Simulation summary

triclinic KSeO₄ [P1̄, No. 2], +2.25% [100] uniaxial strain
functional: PBEsol
electron effective mass: 1.42 mₑ

tetragonal AgCdPS₄ [I4̄, No. 82]
functional: r2SCAN
electron effective mass: 0.29 mₑ

orthorhombic Cu₂SiSe₂S [Cmc2₁, No. 36]
functional: HSE06
electron effective mass: 0.20 mₑ

α-cristobalite GeO2 [P41212], -1.6% uniaxial strain along [110]
functional: LDA
electron effective mass: 0.43 mₑ

rhombohedral MgGa₂GeO₆ [R3, No. 146], at the lattice parameters of MgGa₂SnO₆
functional: rSCAN
electron effective mass: 0.26 mₑ

fcc argon
functional: mTASK
electron effective mass: 0.58 mₑ
measured: electron mass = 0.5 m_e (solid, from Wannier series of Xe impurity, impurity exciton spectra)

ZnTiO3 [I4/mcm]
functional: r2SCAN
electron effective mass: 0.32 mₑ

monoclinic Mg₂CdCl₆ [C2/m, No. 12]
functional: r²SCAN+D3(BJ)
electron effective mass: 0.54 mₑ

Ga2BPAs2 [Imm2], +2% biaxial strain in the (001) plane
functional: r²SCAN+D3(BJ)
electron effective mass: 0.30 mₑ

rhombohedral barium hexafluorosilicate [R3̄, No. 148]
functional: sX-LDA
electron effective mass: 0.53 mₑ

C10H6Te2 [P-1], -2.4% biaxial strain in the (001) plane
functional: r²SCAN+D3(BJ)
electron effective mass: 1.52 mₑ

tetragonal carbon ditelluride [P4₂/mnm, No. 136]
functional: r²SCAN+D3(BJ)
electron effective mass: 0.59 mₑ

CAuClSe [Cmcm], -1.5% biaxial strain in the (010) plane
functional: rVV10
remark: doubtful
electron effective mass: 1.00 mₑ

trigonal zirconium molybdate [P3̄m1, No. 164], at 4.5 GPa
functional: LDA
electron effective mass: 0.84 mₑ

orthorhombic Al₅Ga₃N₈ [C222, No. 21], +0.75% [100] uniaxial strain
functional: r2SCAN
electron effective mass: 0.35 mₑ

tetragonal Sr₄Zr₃O₁₀ [I4/mmm, No. 139], +3% [100] uniaxial strain
functional: TM
electron effective mass: 0.54 mₑ

Y6WSe12 [R-3]
functional: r2SCAN
electron effective mass: 0.68 mₑ

monoclinic Ag₃P₁₁ [Cm, No. 8], at 1.5 GPa
functional: revTPSS
electron effective mass: 0.46 mₑ

Cs3Cl2Br [P-6m2]
functional: rSCAN
electron effective mass: 0.41 mₑ

rhombohedral Cu₃VS₃Te [R3m, No. 160]
functional: OFR2
electron effective mass: 1.68 mₑ

rhombohedral Cs₄BeAs₂ [R3̄m, No. 166]
functional: PBEsol
electron effective mass: 0.29 mₑ

rhombohedral YGaCl₆ [R3̄, No. 148]
functional: r2SCAN
electron effective mass: 0.94 mₑ

tetragonal germanium disulfide [P4₂/nmc, No. 137], at 4 GPa
functional: r2SCAN
electron effective mass: 0.24 mₑ

monoclinic zirconium trisulfide [P2₁/m, No. 11], -2.25% [001] uniaxial strain, lateral dimensions fixed
functional: SCAN+rVV10
electron effective mass: 0.77 mₑ